Cu2GaBSe4 (space group I-4); HLE16; mean electron effective mass 0.20 electron masses
NaLi2I3Br6 (space group C2/m); HSE06; mean electron effective mass 0.37 electron masses
Cu2AlGaSe2Te2 (space group C2); PBEsol; mean electron effective mass 0.06 electron masses
InGaAl2Sb4 (space group I-4); HISS; mean electron effective mass 0.16 electron masses
Sc2MgO4 (space group R3m); r2SCAN-L; mean electron effective mass 0.84 electron masses
Ti2CN4 (space group P-3m1); HSE06; mean electron effective mass 0.99 electron masses
SrSb2SnO6 (space group R3); PBEsol; mean electron effective mass 0.90 electron masses
SrPbSO6 (space group P312); PBEsol; mean electron effective mass 0.43 electron masses